Computed values

crystal  symmetry  case  functional  remark  result
RuLaCa2O6  Pc  -  r2SCAN  without scattering by spins  r2SCAN phonon thermal conductivity in the a direction at 300 K from Boltzmann transport theory 2.13 W/mK; phonon thermal conductivity along b at 300 K from r²SCAN Boltzmann transport calculations 2.19 W/mK; phonon thermal conductivity along the c axis at 300 K from r2SCAN Boltzmann transport calculations 2.14 W/mK; isotopically pure average lattice thermal conductivity at 300 K (r2SCAN, BTE) 2.17 W/mK; largest principal value of the r2SCAN BTE lattice thermal conductivity tensor at 300 K 2.19 W/mK
Zr2SrO5  Cmcm  (0 2 1) facet  r2SCAN  -  surface formation energy 1.0 J/m2
Zr3Lu4O12  P-1  -  r²SCAN+rVV10  -  ρ_calc 8.02 g/cc; ΔE vs. competing phases -22 meV/atom; atomisation energy per atom 7.56 eV/atom
BaBiBS4  C2/m  (100) surface  r2SCAN  -  surface formation energy 0.1 J/m2
Nb2Tl5S4Br9  Immm  -  r²SCAN+rVV10  -  bulk modulus B 24 GPa
Nb2CS MAX phase  -  -  r2SCAN  -  bulk modulus B 196 GPa
In2PtSr  Cmcm  -  r2SCAN  -  shear modulus 30 GPa; E 77 GPa
AlFe3Tb2  R-3m  -  r2SCAN  -  volume 17 Å³/atom